DFT results

the cleavage of the Ge–O bond by aqueous F⁻ in the GeH$_{2}$(SiH$_{3}$)-OH cluster model of SiGe (3 further explicit waters, etchant at 1 mol/L, associative path) was studied in PBE0-D3(BJ)/SMD//B3LYP-D4 (remark: this method missed its lab check), where its G(adduct intermediate) − G(separated reactants) at 25 °C equals 47.8 kJ mol⁻¹ and its product-complex free energy at 25 °C, referenced to the free reactants equals 80.5 kJ mol⁻¹.